| Compound | Symmetry | System | Method | Remark | Result | lab value |
|---|---|---|---|---|---|---|
| Au3Cu3Sn2 | Pmm2 | - | vdW-DF-C09 | - | volume 16.6 A^3/atom | - |
| YScN₂ | C2/m | ordered variant in R3̄m | PBEsol | - | length of lattice vector a 10.95 Å; b 3.301 Å; lattice constant c 5.719 Å; ρ 5.283 g cm⁻³; mean nearest-neighbour (NN) spacing 2.313 Å | - |
| WNiGe | P4/nmm | - | PBE | - | formation enthalpy 0.03 eV atom⁻¹ | - |
| YIn₃Al₂N₆ | Cm | - | PBE | doubtful | hole effective mass (harmonic mean over directions) 1.158 m₀ | - |
| La2ScAlO6 | C2/m | -1.5% biaxial strain in the (100) plane | LDA | - | strain energy 6.710 meV/atom; mean in-plane stress (negative in compression) -6.132 GPa | - |
| GaAl₃B₂N₆ | Cm | - | rev-vdW-DF2 | doubtful | hole effective mass (harmonic mean over directions) 1.186 m₀ | - |
| Ti₄CrMoN₆ | C2/m | under uniaxial strain of +2.4% in the [100] direction | PBEsol | - | volume 9.3 A^3/atom | - |
| TaNbMo2Al12 | Pmmm | - | r2SCAN | - | volume 15.3 A^3/atom | - |
| CsLaO₂ | P6₃/mmc | - | PBE | - | calculated smallest direct gap 2.966 eV | - |
| zinc-blende CdS | - | (111) plane strained biaxially by -1.5% | RPBE+D3 | - | hole effective mass (harmonic mean over directions) 0.333 m₀ | unstrained CdS (P63mc): hole mass 0.8 m_e (300 K) |
| fluorite-type VH₂ | - | - | MACE-MPA-0 (machine-learned potential) | without LO-TO splitting | highest optical phonon frequency at Γ 1332 cm⁻¹ | - |
| WMoTe₄ | - | isolated sheet, isotropic in-plane strain of +2% | PBEsol | - | E_vac − E_CBM 3.89 eV | - |